Crystal	Space group	System	Theory	Remark	Result
isolated neutral Ca–Ru diatomic system	-	lowest electronic state found, relative to the separate atoms	scalar-relativistic r2SCAN	not checked against measurements	interaction energy (2 Å apart) -1.405 eV
gas-phase dissociation CH2=CF⁺ → CH2C⁺ + F	-	parent molecule: 1-fluorovinyl radical	ωB97M-V//ωB97X-D3(BJ)	not checked against measurements	dissociation energy at 0 K 6.38 eV
unimolecular decomposition SiH₂(CF₃)⁻ → H + SiH(CF₃)⁻ in vacuum	-	-	ωB97M-V//ωB97X-D3(BJ)	not checked against measurements	dissociation energy at 0 K 3.35 eV
uncovered (111) face of iridium	-	F atom (bonded to Mo; F-Mo 1.84 Å; one of 2 alike) of intact adsorbed MoF6, coverage 0.98 per nm²	RPBE ΔSCF on r2SCAN+rVV10 geometries	not checked against measurements; partly dissociated, with a bond stretched by over 18%	core-level F 1s binding-energy shift (relative to F bonded to Mo in gaseous MoF6, after adding the adsorbate-free surface's work function) -4.16 eV
(101)-oriented α-cristobalite SiO₂ with 4.9 single surface silanol groups per square nanometer	-	etch step (*O)2TiF2 + HCl(g) → (*O)TiClF2 + *OH (HCl breaking the Ti-O back bond; once the site has reacted with 1 HF; Ti in place of the reacting Si atom; the site also has a dative bond to *OH), 1.63 nm² cell	transition-state theory on HSE06-D3(BJ)//r2SCAN+rVV10	r2SCAN+rVV10 missed its lab check on barriers	log10 of the rate of crossing the barrier in s⁻¹ (from the gas at 1 Torr, per free site, 25 °C) -3.9; log10 of the rate of crossing the barrier in s⁻¹ (from the gas at 1 Torr, per free site, 250 °C) -1.3; log10 of the rate of crossing the barrier in s⁻¹ (from the gas at 1 Torr, per free site, 600 °C) 0.2; log10 of the rate constant of crossing the barrier in s⁻¹ (from the adsorbed state, 25 °C) 0.7; log10 of the rate constant of crossing the barrier in s⁻¹ (from the adsorbed state, 250 °C) 5.5; log10 of the rate constant of crossing the barrier in s⁻¹ (from the adsorbed state, 600 °C) 8.0
ligand exchange between [SnF₃(OH)₃]²⁻ and HF in water (yielding [SnF₄(OH)₂]²⁻ + H₂O)	-	-	PBE0-D3(BJ)/SMD//B3LYP-D4 with 12 explicit outer waters	not checked against measurements, and ωB97M-V/SMD's mean absolute error on binding constants is 1.8 log units	log10 of the equilibrium constant at 25 °C 5.2
perovskite SrTiO3 with 1 Bi for Sr and 1 Na for Sr in 4 formula units	-	lowest arrangement found, stress-free, space group Pm	r2SCAN+rVV10	not checked against measurements	mean bond length of Sr 2.700 Å; shortest bond of Sr 2.509 Å; effective coordination number of Sr 10.5; largest displacement of Sr from its ideal site 0.26 Å; mean bond length of Na 2.661 Å; shortest bond of Na 2.439 Å
In-Ga-Zn oxide (amorphous, 1:4:1 metal atomic ratio)	-	Ga atom (bonded to 5 O; 3.43 Å from the defect) at an O vacancy holding two H (charge +2; as one H on metal and a hydroxyl; the missing O was bonded to 1 In and 2 Ga; nearest metals Ga at 1.6 Å, Ga at 2.0 Å, In at 2.6 Å, Ga at 3.2 Å and Ga at 3.3 Å)	HSE06 on r2SCAN geometries	such values missed their lab check; a learned potential made the glass; the sign means little, as η is near 1	quadrupole coupling C_Q of ⁷¹Ga -16.3 MHz
uncovered (110) face of molybdenum	-	O atom (in CH3O; bonded to C, and to 3 Mo of the surface) of reacted Si(nPr)(OMe)3 (split into C5H13O2Si (on Mo) and CH3O (on Mo)), coverage 0.65 per nm²	r2SCAN ΔSCF on r2SCAN+rVV10 geometries	not checked against measurements; other products may be lower	core-level O 1s binding-energy shift (relative to O bonded to C and Si in gaseous Si(nPr)(OMe)3, after adding the adsorbate-free surface's work function) -1.06 eV; initial-state part of the O 1s shift (relative to O bonded to C and Si in gaseous Si(nPr)(OMe)3, after adding the adsorbate-free surface's work function) 2.48 eV; final-state (screening) part of the O 1s shift (relative to O bonded to C and Si in gaseous Si(nPr)(OMe)3, after adding the adsorbate-free surface's work function) -3.54 eV
Al₃Sc deposition on Al₃Sc(111) (mixed Al/Sc termination) by two-step ScCl₃–Al(CH₃CH(CH₂)CH₃)3 thermal ALD cycles	-	doses: 10 Pa for 2 s then 100 Pa for 10 s, with 5 s purges	a mean-field microkinetic model on optB88-vdW//rev-vdW-DF2 (worse than guessing on published processes)	this model missed its lab check; no growth of Al3Sc, with solid Al4C3 favoured; that may be false, as this functional puts deposition too far uphill; not yet steady	net Al growth per cycle (100 °C) 0.12 atoms/nm²; net Sc growth per cycle (100 °C) 0.00 atoms/nm²
tantalum nitride (Ta₂N)	P-3m1, #164	-	r2SCAN + Boltzmann transport	this method missed its lab check	phonon-limited resistivity at 373 K (along a) 29.4 μΩ cm; phonon-limited resistivity at 373 K (along c) 16.7 μΩ cm; phonon-limited resistivity at 373 K (averaged over directions) 23.4 μΩ cm
clean (110) facet of W	-	reaction HfCp(NMe2)3 → Hf(C5H5)(NMe2)2* + NMe2* (HfCp(NMe2)3 = (cyclopentadienyl)tris(dimethylamido)hafnium) at a full inhibitor layer of ethanol (bound by EtOH → C2H5O* + ½ H2; 6.7 per nm²), less one molecule per cell,, 1.48 nm² cell	rev-vdW-DF2//r2SCAN+rVV10	not checked against measurements; a higher saddle may lie on the way; an unconfirmed saddle; the reference layer relaxed to a lower form	transition-state energy (relative to the separated reactants) 2.86 eV; shift of the transition-state energy by the inhibitor (inhibited less uninhibited surface, each at its best site) 5.24 eV
gallium nitride (GaN)	P6₃mc, #186	Ge_Ga at the inversion domain boundary with the IDB* structure on the (10-10) plane, charge +1	PBEsol on r2SCAN geometries	not checked against measurements	segregation energy (on the site nearest the fault plane, negative if bound) 0.031 eV; segregation energy (on the lowest site near the fault, negative if bound) -0.100 eV
amorphous InGaZnO4 (cooled at 3 K/ps)	-	Zn atom (neighbours O at 1.94, 1.94, 1.99 and 2.05 Å; H at 2.13 Å; nearest metal Zn at 2.81 Å; 2.13 Å from the defect) at interstitial H (charge 0; as H on metal; nearest metals Zn at 1.8 Å, Zn at 2.1 Å, In at 2.6 Å, Zn at 2.8 Å and In at 3.1 Å)	HSE06 on r2SCAN geometries	a learned potential made the glass; the structure isn't a minimum in HSE06; this form is never the stable one in HSE06	net s spin on the atom (in its PAW sphere) -0.006 electrons; net p spin on the atom (in its PAW sphere) -0.004 electrons; net d spin on the atom (in its PAW sphere) 0.014 electrons
gaseous ScCl	-	name: scandium monochloride	ωB97M-V without VV10//ωB97X-D3(BJ)	not checked against measurements; a ground state's spin is unsure; spin-contaminated	mean static electronic polarizability 15.6 Å³
3C-SiC	-	bismuth dopant on a carbon site	r2SCAN with HSE06 band edges	such peaks were too low in GaN; this method missed its lab check on levels	emission peak if radiative (electron capture at charge +2) 1.59 eV